r2SCAN+SOC predicts that a (001) slab of intermetallic Ca₈Mg₂Rh [C2/m, #12] (d_slab = 6.7 Å) has a density of states within about 0.2 eV of the Fermi level of 0.953 states/eV per atom.
DFT-PBEsol gives intermetallic Ta₂Nb₂Ru [I4/mmm, #139] a density of states within about 0.2 eV of the Fermi level of 0.611 states/eV per atom, a shear modulus (Hill average) of 83.27 GPa, a Young's modulus (Hill average) of 222.4 GPa, an elastic constant C11 of 343.5 GPa, an elastic constant C12 of 184.9 GPa and an elastic constant C13 of 154.4 GPa.
optB88-vdW predicts that Sc at the Ca position (Sc(Ca)) in cotunnite-type CaF₂ (1 out of 8) has a net spin moment of the cell of 1 μB and a largest spin moment on one atom of 0.773 μB.
DFT-r2SCAN gives a (001) thin film of rhodium antimonide (RhSb) (≈10 Å thick, Sb → Bi substitution at the outermost Sb sites) a density of states within about 0.2 eV of the Fermi level of 0.366 states/eV per atom.
DFT-r2SCAN predicts that the (110) surface of Mg3ZrAu2 [Pmc21] (8.1 Å film) has a density of states within about 0.2 eV of the Fermi level of 0.537 states/eV per atom.
PET-MAD-S 1.6 (machine-learned potential) gives a neutral vacancy on the La sublattice (V(La)) in intermetallic LaScSn₆ [P4/mmm, #123] (relative to the pure elements, supercell of 32 atoms) a defect formation energy of 2.90 eV.
DFT-HSE06 gives a (110) slab of intermetallic BaZn₂ [Imma, #74] (d_slab = 10.5 Å) a density of states within about 0.2 eV of the Fermi level of 0.497 states/eV per atom.
PET-MAD-S 1.6 (machine-learned potential) predicts that intermetallic Ti₃Nb₁₃ [Amm2, #38] has a bulk modulus of 117 GPa.
DFT-HSE06 predicts that a (100) slab of Fr₂HgF₂Cl₂ [I4/mmm, #139] (d_slab = 5.0 Å) has an electron affinity of 2.19 eV.
DFT-PBEsol gives ordered Sc₀.₂₅In₀.₂₅Ga₀.₂₅Al₀.₂₅N [Pm, #6] a density of 5.054 g/cm³, a mean distance to the nearest neighbour of 1.959 Å, a lattice constant a of 5.420 Å, a lattice constant b of 3.319 Å, a lattice constant c of 5.707 Å and a β of the conventional cell of 90.23 °.
DFT-PBEsol predicts that a (11-20) slab of KNCO [R3m, #160] (d_slab = 6.2 Å) has an ionization potential of 5.44 eV.
SevenNet-l3i5+D3(BJ) (machine-learned potential) predicts that a neutral vacancy on the Al sublattice (V(Al)) (site 4 of 4) in ordered Sc₀.₅Al₀.₅N [Pm, #6] (relative to the pure elements, supercell of 32 atoms) has a defect formation energy of 8.35 eV.
DFT-PBEsol gives a neutral vacancy on the Mn sublattice (V(Mn)) in manganese indium tin oxide (MnIn₂SnO₆) [R3, #146] (supercell size: 40 atoms) a mean outward shift of the defect site's first shell of neighbours of 0.100 Å and a largest shift of a host atom of 0.170 Å.
DFT-HSE06 gives a (10-11) slab of intermetallic Y₂Hf₂Ir₃ [R-3m, #166] (d_slab = 3.9 Å) a calculated band gap of 0.00 eV.
DFT-PBEsol gives PbCdSn2SeS3 [Cm] (remark: doubtful: the gap is so narrow that the bands may be inverted) a hole mass (harmonic mean over directions) of 0.202 m_e.
DFT-HSE06 gives Ag at the Cu position (Ag(Cu)) in MgCu₂GeTe₄ [I-42m, #121] (1 out of 10) a calculated widest gap near the Fermi level of 0.964 eV and a calculated gap between filled and empty levels of 0.964 eV.
OFR2 predicts that a neutral Rh-on-Ga antisite (Rh(Ga)) in intermetallic Rh₃PtGa₂ [P2/m, #10] (supercell size: 24 atoms) has a density of states within about 0.4 eV of the Fermi level of 0.859 states/eV per atom.
DFT-HSE06 gives a (001) slab of intermetallic AgSn₂Bi [Cmcm, #63] (d_slab = 12.8 Å) (remark: doubtful: it includes the strain energy of another functional's geometry) a surface energy of 0.55 J/m².
PET-OMat-S (machine-learned potential) predicts that Co2PdNi2 [R-3m] has an elastic constant C44 of 69.85 GPa, a Poisson's ratio (Hill average) of 0.303, a longitudinal speed of sound in a polycrystal of 5.666 km/s, a transverse speed of sound in a polycrystal of 3.011 km/s and an elastic Debye temperature of 439.2 K.
PBEsol+D3(BJ) gives magnesium gold phosphide (MgAuP) [P3m1, #156] a density of states within about 0.4 eV of the Fermi level of 0.208 states/eV per atom.
optB88-vdW predicts that ordered SrGa₀.₅Al₃.₅ [P-4m2, #115] has a density of states within about 0.4 eV of the Fermi level of 0.261 states/eV per atom.
r2SCAN+SOC predicts that a (100) slab of iridium silicide (Ir₂Si) [Pnma, #62] (d_slab = 10.5 Å) (remark: doubtful: it includes the strain energy of another functional's geometry) has a surface energy of 2.50 J/m².
WC gives Ga substituting for Si (site 3 of 5) in Ge2Si5C [P3m1] (20% Ga) a density of states within about 0.4 eV of the Fermi level of 0.163 states/eV per atom.
DFT-r2SCAN predicts that Si at the C position (Si(C)) (site 2 of 3) in Zr₇C₃N₄ [Cm, #8] (1 out of 9) has a lattice constant a of 5.732 Å, a lattice constant b of 3.311 Å, a lattice constant c of 18.98 Å, a mean distance from the doped site to its 6 nearest neighbours of 2.492 Å and a change in volume per atom of 2.334 %.
DFT-HSE06 predicts that a neutral vacancy on the Cu sublattice (V(Cu)) in intermetallic Sr₃Cu₂Sn₇ [P2/m, #10] (relative to the pure elements, supercell of 24 atoms) (remark: doubtful: it includes the strain energy of another functional's geometry) has a defect formation energy of 0.44 eV.
mTASK predicts that a neutral vacancy on the O sublattice (V(O)) (3-fold site) in MnHfAs₂O₈ [I-4m2, #119] (supercell size: 36 atoms) (remark: not the ground state) has a net spin moment of the cell of 15 μB and a largest spin moment on one atom of 4.716 μB.
DFT-HSE06 gives a (100) slab of zirconium aluminum silicide (ZrAl₂Si) [I4/mmm, #139] (d_slab = 7.7 Å) (remark: doubtful: it includes the strain energy of another functional's geometry) a surface energy of 1.69 J/m².
SevenNet-0 (machine-learned potential) gives TlHfS₂F [P2₁/m, #11] a volume of 24.8 Å³ per atom.
DFT-HSE06 gives a (010) slab of PbCd₂SeTe₂ [Cm, #8] (d_slab = 4.5 Å) an ionization potential of 5.73 eV.
OFR2 predicts that intermetallic Pd₃Au₇ [C2/m, #12] has an energy of formation of -0.09 eV per atom.
SevenNet-l3i5 (machine-learned potential) gives PuSF [P4/nmm] a volume of 19.3 Å³ per atom.
mBEEF predicts that intermetallic SrPd₂In [R-3m, #166] has a density of states within about 0.2 eV of the Fermi level of 0.483 states/eV per atom.